monoclinic MnFe2 intermetallic (space group #12), uniaxial strain ∥ [001]: +2.4%, transverse dimensions constant; DFT-LDA; net magnetic moment μ 0.00 μ_B/atom
cubic cesium nickel fluoride CsNi2F6 (space group #227); PBE+U; net magnetic moment μ 0.33 μ_B/atom
tetragonal lithium lead titanium hydride LiPbTiH6 (space group #119); vdW-DF-cx; net magnetic moment μ 0.07 μ_B/atom
cubic FeAl intermetallic (space group #221), (001) plane strained biaxially by -0.8%; revPBE; net magnetic moment μ 0.36 μ_B/atom